DFT results

Task: estimate the PBEsol result for LiRhIn2 (space group Fm-3m).
Answer: lowest optical phonon at the zone centre (negative if imaginary) 141.0 cm⁻¹ and electrons' mean free path at 300 K 11.60 nm

Q: What does PBEsol give for Sr4Sb2O (space group I4mm) (+1.2% biaxial strain in the (001) plane)?
A: The lowest optical phonon at the zone centre (negative if imaginary) is 26.14 cm⁻¹.